[a collision-limit estimate on PBE0-D3(BJ)] gas-phase reaction Fe(CO)4(SMe2) → Fe(CO)3(SMe2) + CO (remark: not checked against measurements; a ground state's spin is unsure): log₁₀ of the upper-bound high-pressure-limit rate coefficient in s⁻¹ at 200 °C = 5.2, log₁₀ of the upper-bound high-pressure-limit rate coefficient in s⁻¹ at 300 °C = 7.8, log₁₀ of the upper-bound high-pressure-limit rate coefficient in s⁻¹ at 400 °C = 9.6
[a collision-limit estimate on CCSD(T)//PBE0-D3(BJ)] gas-phase reaction SiF3(OSiH3) → SiF3 + OSiH3 (remark: not checked against measurements): log₁₀ of the upper-bound high-pressure-limit rate coefficient in s⁻¹ at 200 °C = -49.1, log₁₀ of the upper-bound high-pressure-limit rate coefficient in s⁻¹ at 300 °C = -37.4, log₁₀ of the upper-bound high-pressure-limit rate coefficient in s⁻¹ at 400 °C = -29.1
[a collision-limit estimate on ωB97M-V//PBE0-D3(BJ)] the gas-phase reaction HfF4(C2H4) → HfF4 + C2H4 (remark: not checked against measurements): log₁₀ of the upper-bound high-pressure-limit rate coefficient in s⁻¹ at 200 °C = 12.6
[a collision-limit estimate on ωB97M-V//PBE0-D3(BJ)] gas-phase reaction [GaBr3]2 → 2 GaBr3 (remark: not checked against measurements): log₁₀ of the upper-bound high-pressure-limit rate coefficient in s⁻¹ at 200 °C = 9.5, log₁₀ of the upper-bound high-pressure-limit rate coefficient in s⁻¹ at 300 °C = 11.2, log₁₀ of the upper-bound high-pressure-limit rate coefficient in s⁻¹ at 400 °C = 12.3
[a collision-limit estimate on ωB97M(2)//PBE0-D3(BJ)] gas-phase reaction LaCp2F → LaCp2 + F (remark: not checked against measurements): log₁₀ of the upper-bound high-pressure-limit rate coefficient in s⁻¹ at 200 °C = -55.7, log₁₀ of the upper-bound high-pressure-limit rate coefficient in s⁻¹ at 300 °C = -43.2, log₁₀ of the upper-bound high-pressure-limit rate coefficient in s⁻¹ at 400 °C = -34.5
[a collision-limit estimate on ωB97M-V//PBE0-D3(BJ)] gas-phase reaction TaH4 → TaH3 + H (remark: not checked against measurements; spin-orbit coupling is treated only roughly): log₁₀ of the upper-bound high-pressure-limit rate coefficient in s⁻¹ at 200 °C = -17.2, log₁₀ of the upper-bound high-pressure-limit rate coefficient in s⁻¹ at 300 °C = -11.3, log₁₀ of the upper-bound high-pressure-limit rate coefficient in s⁻¹ at 400 °C = -7.2
[a collision-limit estimate on ωB97M-V//PBE0-D3(BJ)] gas-phase reaction SbH2(NEt2) → SbH2 + NEt2 (remark: not checked against measurements): log₁₀ of the upper-bound high-pressure-limit rate coefficient in s⁻¹ at 200 °C = -2.7, log₁₀ of the upper-bound high-pressure-limit rate coefficient in s⁻¹ at 300 °C = 1.0, log₁₀ of the upper-bound high-pressure-limit rate coefficient in s⁻¹ at 400 °C = 3.5
[a collision-limit estimate on CCSD(T)//PBE0-D3(BJ)] gas-phase reaction RhCl(PF3)2 → RhCl(PF3) + PF3 (remark: not checked against measurements; spin-orbit coupling is treated only roughly; a ground state's spin is unsure): log₁₀ of the upper-bound high-pressure-limit rate coefficient in s⁻¹ at 200 °C = -4.5, log₁₀ of the upper-bound high-pressure-limit rate coefficient in s⁻¹ at 300 °C = -0.4, log₁₀ of the upper-bound high-pressure-limit rate coefficient in s⁻¹ at 400 °C = 2.5
[a collision-limit estimate on PBE0-D3(BJ)] gas-phase reaction MgCp(SMe) → MgCp + SMe (remark: not checked against measurements): log₁₀ of the upper-bound high-pressure-limit rate coefficient in s⁻¹ at 200 °C = -16.5, log₁₀ of the upper-bound high-pressure-limit rate coefficient in s⁻¹ at 300 °C = -10.6, log₁₀ of the upper-bound high-pressure-limit rate coefficient in s⁻¹ at 400 °C = -6.4
[a collision-limit estimate on PBE0-D3(BJ)] the gas-phase reaction Ir(EtCp)(C2H4)2 → Ir(C2H4)2 + EtCp (remark: not checked against measurements): log₁₀ of the upper-bound high-pressure-limit rate coefficient in s⁻¹ at 200 °C = -18.3, log₁₀ of the upper-bound high-pressure-limit rate coefficient in s⁻¹ at 300 °C = -11.5, log₁₀ of the upper-bound high-pressure-limit rate coefficient in s⁻¹ at 400 °C = -6.8
[a collision-limit estimate on ωB97M(2)//PBE0-D3(BJ)] gas-phase reaction GaMe2F → GaMeF + Me (remark: not checked against measurements): log₁₀ of the upper-bound high-pressure-limit rate coefficient in s⁻¹ at 200 °C = -17.0, log₁₀ of the upper-bound high-pressure-limit rate coefficient in s⁻¹ at 300 °C = -10.9, log₁₀ of the upper-bound high-pressure-limit rate coefficient in s⁻¹ at 400 °C = -6.5
[a collision-limit estimate on CCSD(T)//PBE0-D3(BJ)] the gas-phase reaction Mo(O)Me4 → Mo(O)Me3 + Me (remark: not checked against measurements): log₁₀ of the upper-bound high-pressure-limit rate coefficient in s⁻¹ at 200 °C = 3.2, log₁₀ of the upper-bound high-pressure-limit rate coefficient in s⁻¹ at 300 °C = 6.0, log₁₀ of the upper-bound high-pressure-limit rate coefficient in s⁻¹ at 400 °C = 8.0